Simulation summary

native oxide of molybdenum, modeled as amorphous MoO3 with 4.1 OH per nm², tetrakis(dimethylamido)hafnium adsorbed on a full inhibitor layer of butanethiol (bound by BuSH + OH* → C4H9S* + H2O; 4.1 per nm²), less one molecule per cell,, 1.46 nm² supercell / transition-state theory on optB88-vdW//r2SCAN+rVV10 (remark: not checked against measurements; one patch of a glass that a learned potential made; with estimated vibrations) / Arrhenius activation energy of molecular desorption (250 °C): 1.23 eV / log10 of the rate constant of molecular desorption in s⁻¹ (150 °C): 4.4 / log10 of the rate constant of molecular desorption in s⁻¹ (250 °C): 7.2 / log10 of the rate constant of molecular desorption in s⁻¹ (350 °C): 9.1
zinc-blende BP (F-43m), Cr on B's site, neutral, 3 unpaired electrons / PBEsol (partly with r2SCAN force constants) + T-matrix and Boltzmann transport (remark: the same calculation in r2SCAN missed its lab check; leaves out scattering by the defect's spin or reorientation; rough, as it's largely extrapolated to long waves; rough, as its electronic state depends on the k-points; sensitive to a small gap between the defect's levels) / lattice thermal conductivity at 300 K (1e21 defects/cm³): 19.2 W/(m K)
clean (110) surface of molybdenum, tetrakis(dimethylamido)hafnium adsorbed on a full inhibitor layer of acetylacetone (enol) (bound by Hacac → C5H7O2* + ½ H2; 3.3 per nm²), less one molecule per cell,, A = 1.54 nm², P = 10 Pa / transition-state theory on rev-vdW-DF2//r2SCAN+rVV10 (remark: not checked against measurements; with estimated vibrations) / log10 of the equilibrium fractional coverage by the intact molecule, ignoring reactions (250 °C): -9.7
O-terminated TiN(111) (1 ML of O on the sites of the next N layer, with H on one third of the O atoms), C atom (bonded to 3 H and C; one of 3 alike) of intact adsorbed AlEt3, adsorption density 1.08 nm⁻² / r2SCAN ΔSCF on r2SCAN+rVV10 geometries (remark: not checked against measurements; an idealized termination) / initial-state part of the C 1s shift (relative to C bonded to 3 H and C in gaseous AlEt3, after adding the adsorbate-free surface's work function): -0.97 eV
decomposition of the PF adsorbate to F and P adatoms on iridium (111) / rev-vdW-DF2 (remark: this method missed its lab check) / activation barrier from the adsorbed reactant: 0.99 eV
clean amorphous InGaZnO4 surface, N atom (bonded to 2 C and Hf, and to Ga of the surface) of intact adsorbed Hf(NMe2)4, adsorption density 0.86 nm⁻² / HSE06 ΔSCF on r2SCAN+rVV10 geometries (remark: its lab check passed, but had no case like this; one small patch, and a learned potential made the glass; partly dissociated, with a bond stretched by over 18%) / core-level N 1s binding energy (from the vacuum level of the adsorbate-free surface, calibrated to one measured line): 404.19 eV
adlayer of iPr-dad on Ni(111), 1.32 nm² cell, iPr-dad: 1,4-diisopropyl-1,4-diazabutadiene / r2SCAN+rVV10//rev-vdW-DF2 (remark: not checked against measurements; a forced packing, past saturation; its magnetic state may differ from rev-vdW-DF2's) / mean adsorption energy per adsorbate (negative if bound) (3.0 per nm²): -1.24 eV
gas-phase dissociative electron attachment e⁻ + iPrOH → OiPr⁻ + H, parent molecule: isopropanol / PBE0-D3(BJ)//ωB97X-D3(BJ) (remark: not checked against measurements) / thermochemical threshold energy at 0 K: 2.64 eV
disordered RuO2/Ru(0001) with 3.8 OH nm⁻², a stand-in for ruthenium's native oxide, reaction [C2H3O2]* + HfCl4 → Cl* + [C2H3O2]HfCl3* at a full inhibitor layer of acetic acid (bound by AcOH + OH* → C2H3O2* + H2O; 3.8 per nm²), less one molecule per cell,, A = 1.57 nm², P = 10 Pa / transition-state theory on optB88-vdW//r2SCAN+rVV10 (remark: not checked against measurements; its electronic state is in doubt; one patch of a glass that a learned potential made; the reference layer relaxed to a lower form; with estimated vibrations) / log10 of the rate constant of the reaction from the adsorbed state in s⁻¹ (250 °C): 7.4
gas-phase reaction GaH2(OH) → GaH + H2O / transition-state theory on CCSD(T)//PBE0-D3(BJ) (remark: not checked against measurements) / log10 of the high-pressure rate constant in s⁻¹ (200 °C): -13.4 / log10 of the high-pressure rate constant in s⁻¹ (300 °C): -8.6 / log10 of the high-pressure rate constant in s⁻¹ (400 °C): -5.3
In-Ga-Zn oxide (amorphous, 1:3:6 metal atomic ratio), O atom (bonded to 1 In and 3 Zn; 3.89 Å from the defect) at interstitial H (charge -1; as a hydroxyl; nearest metals Zn at 2.4 Å, Ga at 2.4 Å, Zn at 2.6 Å, Ga at 2.9 Å and Zn at 3.2 Å) / DFT-r2SCAN (remark: not checked against measurements; a learned potential made the glass; it may ionize in a larger cell; metals trap two of the electrons, and in HSE06 such forms are almost never as stable as charge +1; without the cell's charged background, about 0.2 eV higher per unit of positive charge; with the core hole its sign may differ) / initial-state O 1s binding-energy shift (relative to its element's mean in the defect-free film): -0.38 eV / initial-state O 1s binding-energy shift (relative to the same atom without the defect): -0.11 eV
fluorinated monoclinic HfO2(-111), with 18.3 F per nm², ligand transfer F* + AlCl3 → Cl* + AlFCl2, which hands Cl to a top Hf atom (originally bonded to 5 F and 3 O), 1.31 nm² cell / rev-vdW-DF2//r2SCAN+rVV10 (remark: r2SCAN+rVV10 missed its lab check on barriers; no saddle was found; other bonds change too; the starting site has a lower form; the surface is metastable, as it has a lower form) / activation barrier (from the adsorbed state): 1.28 eV
Si(111)-2×2 with adatoms, otherwise clean, reaction Cl* + H* → HCl(g) (recombinative desorption) at an adatom and the nearest rest atom (Si-Cl and Si-H), 1.54 nm² surface cell / r2SCAN+rVV10 (remark: not checked against measurements) / reaction energy (to the separated products): 2.68 eV / reaction energy (to the adsorbed products, before desorption): 2.28 eV / desorption energy of the gaseous product: 0.40 eV
zinc-blende SiC, La on the C site, defect charge +3, La relaxes away from the ideal site / DFT-PBEsol (remark: from a small supercell, whose images affect the defect strongly) / on-site force constant of La (softest direction): 8.1 eV/Å² / on-site force constant of La (intermediate direction): 21.0 eV/Å² / on-site force constant of La (stiffest direction): 28.7 eV/Å²
pair of neutral Sn and Te atoms in vacuum, lowest state found, a positive value means Te is the positive end of the dipole / scalar-relativistic r2SCAN / dipole moment (0.8 Å apart): -0.38 D / dipole moment (0.9 Å apart): 0.13 D / dipole moment (1 Å apart): 0.76 D / dipole moment (1.1 Å apart): 1.07 D / dipole moment (1.2 Å apart): 1.17 D / dipole moment (1.3 Å apart): 1.16 D
gas-phase dissociative ionization e⁻ + ZnMe2(PH3) → ZnMe2 + PH3⁺ + 2 e⁻ / r2SCAN-D4//ωB97X-D3(BJ) (remark: not checked against measurements) / thermochemical threshold energy at 0 K: 9.76 eV
wurtzite Al0.67Sc0.33N doped with 16.7% Gd on the cation sites, fully relaxed, single Al24Sc16Gd8N48 SQS / DFT-r2SCAN (remark: the same calculation in HSE06 missed its lab check; 4f levels left out) / calculated band gap (counting any defect levels): 3.06 eV
Ba-doped polar orthorhombic HfO2 (Pca2₁) with Ba on 3.12% of cation sites and charge-compensating vacancies on 1.56% of O sites, biaxially strained (+3%) (111) film, one Hf31BaO63 special quasi-random supercell, monodomain state, direction 1 the long axis and direction 3 the polar axis, with P measured from fluorite / DFT (LDA) (remark: not checked against measurements) / elastic constant C44: 79 GPa / elastic constant C55: 60 GPa / elastic constant C66: 98 GPa
gaseous P(OH), name: hydroxophosphorus / PBE0-D3(BJ)//ωB97X-D3(BJ) (remark: not checked against measurements) / vertical ionization energy: 8.76 eV / adiabatic ionization energy: 8.54 eV / vertical electron affinity: 0.41 eV / adiabatic electron affinity: 0.53 eV / anion vertical detachment energy: 0.66 eV
a-SiOCN (11 at.% H, Si40O40N18C10H14 supercell), reaction Si-O + HF → Si-F + H-O of one molecule with one Si-O bond, at one 1.65 Å bond picked for a low transition state, with the attacked Si bonded to 1 O, 2 N and 1 C, and the leaving O to 2 Si at an angle of 121° to the bond / rev-vdW-DF2 on r2SCAN+rVV10 geometries (remark: not checked against measurements; the glass is a bond-switching model) / energy of the molecule beside the bond before it reacts (relative to the free gas and the empty glass): -0.58 eV
neutral Tl atom interacting with a second neutral Tl atom in vacuum, lowest electronic state found, unrestricted calculation / scalar-relativistic r2SCAN / net number of unpaired spins (1.1 Å apart): 0.00 / net number of unpaired spins (1.2 Å apart): 0.00 / net number of unpaired spins (1.3 Å apart): 2 / net number of unpaired spins (1.4 Å apart): 2 / net number of unpaired spins (1.5 Å apart): 2 / net number of unpaired spins (1.6 Å apart): 2
SiF3I on the Ni/Si-terminated (111) surface of NiSi / rev-vdW-DF2 (remark: this method missed its lab check) / adsorption energy (negative if bound): -0.40 eV / formation energy (against HF(g), SiH4(g), HI(g) and H2(g)): -4.82 eV
bare Cu(111), reaction Hf(NMe2)4 → Hf(NMe2)3* + NMe2* (Hf(NMe2)4 = tetrakis(dimethylamido)hafnium) at a full inhibitor layer of ethanol (bound by EtOH → C2H5O* + ½ H2; 4.7 per nm²), less one molecule per cell,, 1.48 nm² cell, gas at 10 Pa / transition-state theory on optB88-vdW//r2SCAN+rVV10 (remark: not checked against measurements; a product has no bond to the surface, and might desorb; an unconfirmed saddle; includes a rearrangement of the surface; the inhibitors move aside, over an unknown barrier; the product can fall back, so it assumes a further step that takes 1 s; with estimated vibrations) / log10 of the net rate per site in s⁻¹, ignoring competing reactions (150 °C): -5.9 / log10 of the net rate per site in s⁻¹, ignoring competing reactions (250 °C): -7.1 / log10 of the net rate per site in s⁻¹, ignoring competing reactions (350 °C): -8.9
gas-phase reaction ReO3(NH2) → ReO3 + NH2 / PBE0-D3(BJ) (remark: not checked against measurements) / bond dissociation enthalpy at 298 K: 385.0 kJ/mol / reaction entropy at 298 K and 1 bar: 155 J/(mol K)